Computed values

the aqueous oxidation of the Ge-Si bond of Ge(SiH3)(OH)F-SiH3 (a cluster model of SiGe) by HO2⁻, 3 further explicit waters, etchant at 1 mol/L, multistep oxidation | ωB97M-V/SMD//B3LYP-D4 (remark: this method missed its lab check) | reactant-complex free energy at 25 °C, referenced to the free reactants 0.5 kJ/mol | relative Gibbs free energy of Int1 (bond unbroken, 25 °C, separated reactants = 0) -20.1 kJ/mol | G_IM2 − ΣG(isolated reactants) at 25 °C (bond-cleaved intermediate with the vacated site unoccupied) -34.4 kJ/mol | Gibbs energy of the third transition state relative to the separated reactants (Ge-O forms, O-O breaks and H transfer, 25 °C) 7.2 kJ/mol | relative Gibbs energy of the post-reaction complex (25 °C, separated reactants as zero) -491.9 kJ/mol
HF-mediated Si–Ge bond scission in the SiGe model cluster SiH₂(GeH₃)-GeH₃ in water, associative pathway, 2 additional explicit waters, etchant concentration 1 mol/L | PBE0-D3(BJ)/SMD//B3LYP-D4 (remark: this method missed its lab check) | reactant-complex free energy at 25 °C, referenced to the free reactants 27.1 kJ/mol | Gibbs free energy of the first transition state (Si-F bond formation and 2 H transfers) relative to the separated reactants at 25 °C 107.5 kJ/mol | Gibbs energy of the addition intermediate at 25 °C measured from the isolated reactants 97.9 kJ/mol | G(TS2) − G(separated reactants) for Si–Ge bond breaking with H transfer at 25 °C 107.2 kJ/mol | relative Gibbs energy of the post-reaction complex (25 °C, separated reactants as zero) -14.3 kJ/mol
Si-Si bond oxidation step with ClO⁻(aq) for Si(OH)₂-Si on a (100)-like edge of a ten-atom cage cluster cut from bulk Si and terminated with H, oxidation by a one-step mechanism, 1 mol dm⁻³ etchant, 3 explicit water molecules added | ωB97M-V/SMD//B3LYP-D4 (remark: this method missed its lab check) | reactant-complex free energy at 25 °C, referenced to the free reactants 13.0 kJ/mol | Gibbs energy of the transition state relative to the separated reactants (2 Si-O bonds form, Si-Si breaks and O-Cl breaks, 25 °C) 31.9 kJ/mol | relative Gibbs energy of the post-reaction complex (25 °C, separated reactants as zero) -485.6 kJ/mol
ClO⁻-mediated Ge–H bond oxidation of the SiGe model cluster GeH(SiH₃)₂–H in aqueous solution, oxidation by a one-step mechanism, 1 mol dm⁻³ etchant, 3 explicit water molecules added | r²SCAN-D4/SMD//B3LYP-D4 (remark: this method missed its lab check) | reactant-complex free energy at 25 °C, referenced to the free reactants 31.1 kJ/mol | Gibbs energy of the transition state relative to the separated reactants (Ge-O forms, H-O forms, Ge-H breaks and O-Cl breaks, 25 °C) 75.2 kJ/mol | relative Gibbs energy of the post-reaction complex (25 °C, separated reactants as zero) -305.4 kJ/mol
edge-site Si(OH)F-Si bond of a Si10 cluster model of H-terminated Si(100), oxidized in water by a H₂O₂ + NH₃ mixture, multi-step oxidation pathway, 3 extra explicit waters, 1 mol L⁻¹ pre-associated etchant | ωB97M-V/SMD//B3LYP-D4 (remark: this method missed its lab check) | reactant-complex free energy at 25 °C, referenced to the free reactants 7.8 kJ/mol | Gibbs free energy difference ΔG at 25 °C of transition state 1 (Si-O formation accompanied by H transfer) with respect to the sum of the isolated reactants 32.8 kJ/mol | Gibbs energy of the addition intermediate at 25 °C measured from the isolated reactants -1.6 kJ/mol | free energy of the second transition state (Si–O bond forming, Si–Si and O–O bonds breaking, hydrogen transfer) with respect to the isolated reactants at 25 °C 16.6 kJ/mol | relative Gibbs energy of the post-reaction complex (25 °C, separated reactants as zero) -515.4 kJ/mol
the aqueous cleavage of the Si-O bond of Si(OSiH3)2(O⁻)-OSiH3 (a cluster model of SiO2 in an alkali) by F⁻, 3 further explicit waters, etchant at 1 mol/L, associative path | LC-ωPBE-D3(BJ)/SMD//B3LYP-D4 (remark: this method missed its lab check; continuum solvation is poor at so high a charge) | reactant-complex free energy at 25 °C, referenced to the free reactants 28.3 kJ/mol | relative Gibbs energy of TS1 (Si-F formation, 25 °C, separated reactants taken as zero) 76.0 kJ/mol | Gibbs energy of the addition intermediate at 25 °C measured from the isolated reactants 54.1 kJ/mol | relative Gibbs energy of the post-reaction complex (25 °C, separated reactants as zero) 55.3 kJ/mol
breaking of the silicon–nitrogen bond of Si(CH₃)(NH₂)₂-NHSiH₃, a cluster mimicking SiCN, by the F⁻ anion with the NH₄⁺ cation in water, associative route in 1 M pre-associated etchant with 3 extra explicit solvent waters | ωB97M-V/C-PCM//B3LYP-D4 (remark: this method missed its lab check) | reactant-complex free energy at 25 °C, referenced to the free reactants 24.2 kJ/mol | relative Gibbs energy of TS1 (Si-F formation, 25 °C, separated reactants taken as zero) 48.5 kJ/mol | G(first intermediate, adduct) − G(separated reactants) at 25 °C -6.3 kJ/mol | ΔG of the second intermediate vs. separated reactants (adduct, 25 °C) 55.4 kJ/mol | ΔG‡ for H transfer via TS3 measured from the separated reactants at 25 °C 64.9 kJ/mol | relative Gibbs energy of intermediate 3 (adduct, 25 °C, separated reactants = 0) 32.6 kJ/mol
H₂O₂ cleavage of the Si–N bond in Si(OH)₃–N(SiH₃)₂ (Si3N4 cluster model) in aqueous solution, without O–O bond scission, associative pathway, 3 additional explicit waters, etchant concentration 1 mol/L | PBE0-D3(BJ)/SMD//B3LYP-D4 (remark: this method missed its lab check) | reactant-complex free energy at 25 °C, referenced to the free reactants 13.7 kJ/mol | G(first intermediate, adduct) − G(separated reactants) at 25 °C 77.4 kJ/mol | Gibbs energy ΔG of transition state 2 (transfer of hydrogen) relative to the infinitely separated reactants at 25 °C 97.2 kJ/mol | ΔG of the second intermediate vs. separated reactants (adduct, 25 °C) 53.9 kJ/mol | ΔG(TS3, Si–N cleavage) vs. separated reactants at 25 °C 58.4 kJ/mol | relative Gibbs energy of the post-reaction complex (25 °C, separated reactants as zero) 12.3 kJ/mol
Si–H bond oxidation in SiH₂(OH)-H by aqueous H₂O₂, explicit solvation by 3 extra waters, 1 molar etchant, oxidation in more than one elementary step | PBE0-D3(BJ)/SMD//B3LYP-D4 (remark: this method missed its lab check) | reactant-complex free energy at 25 °C, referenced to the free reactants 18.3 kJ/mol | Gibbs energy of the addition intermediate at 25 °C measured from the isolated reactants 69.0 kJ/mol | Gibbs free energy of TS2 (H–O formation, Si–H and O–O cleavage, H transfer) relative to the separated reactants at 25 °C 97.4 kJ/mol | relative Gibbs energy of the post-reaction complex (25 °C, separated reactants as zero) -426.0 kJ/mol
W–O bond cleavage in WO₂(OH)-OWO₂OH (a cluster model of WO₃) by aqueous NH₂OH attacking through its O atom, 3 additional explicit waters, etchant concentration 1 mol/L, via initial coordination of the entering group to the metal | ωB97M-V/C-PCM//B3LYP-D4 (remark: this method missed its lab check; includes the metal's uptake of water; the metal may hold too few waters; forms with a further bridge, which can be much lower, were left out) | reactant-complex free energy at 25 °C, referenced to the free reactants -80.2 kJ/mol | Gibbs free energy difference ΔG at 25 °C of transition state 1 (W-O formation accompanied by H transfer) with respect to the sum of the isolated reactants -77.8 kJ/mol | Gibbs free energy change from the separated reactants to the bond-intact intermediate bearing a new non-water ligand on the metal center at 25 °C -111.1 kJ/mol | Gibbs free energy of TS2 (W–O bond cleavage) relative to the separated reactants at 25 °C -65.7 kJ/mol | relative Gibbs energy of the post-reaction complex (25 °C, separated reactants as zero) -65.9 kJ/mol
aqueous cleavage of the Si-C bond of SiF₃-CH₂F (a cluster model of a low-k film, as made or after a plasma) by OH⁻, associative pathway, 3 additional explicit waters, etchant concentration 1 mol/L | ωB97M-V/C-PCM//B3LYP-D4 (remark: this method missed its lab check) | reactant-complex free energy at 25 °C, referenced to the free reactants 34.4 kJ/mol | Gibbs energy of the addition intermediate at 25 °C measured from the isolated reactants -83.9 kJ/mol | Gibbs energy of TS II relative to the separated reactants, Si–O bond formation, Si–C bond cleavage and H transfer, 25 °C 44.6 kJ/mol | relative Gibbs energy of the post-reaction complex (25 °C, separated reactants as zero) -192.2 kJ/mol
Ga–O bond cleavage by F⁻ in the gallium silicate cluster model Ga(OH)₂(H₂O)-OSi(OH)₃ in aqueous solution, 3 additional explicit waters, etchant concentration 1 mol/L, via initial coordination of the entering group to the metal | ωB97M-V/SMD//B3LYP-D4 (remark: this method missed its lab check; includes the metal's uptake of water; the metal may hold too few waters; forms with a further bridge, which can be much lower, were left out) | reactant-complex free energy at 25 °C, referenced to the free reactants -15.0 kJ/mol | Gibbs free energy change from the separated reactants to the bond-intact intermediate bearing a new non-water ligand on the metal center at 25 °C -30.7 kJ/mol | free energy of the second transition state (Ga–O bond breaking and 2 hydrogen transfers) with respect to the isolated reactants at 25 °C 23.5 kJ/mol